| crystal | case | method | remark | O 1s binding energy (referenced to the vacuum level of the adsorbate-free surface, calibrated to one measured line) [eV] | XPS chemical shift of O 1s from the substrate component [eV] |
|---|---|---|---|---|---|
| a-HfO$_{2}$ (6.7 OH/nm²) | O atom (in C4H10AlO; bonded to C and Al, and to Hf of the surface) of the adsorbed product of the step O-H* + AlMe2(OiPr) → O-AlMe(OiPr)* + CH4, adsorbed at an areal density of 0.84/nm² | PBEsol ΔSCF on r²SCAN+rVV10 geometries | its lab check passed, but had no case like this; one small patch, and a learned potential made the glass; the product may have lower forms | 536.36 | 1.84 |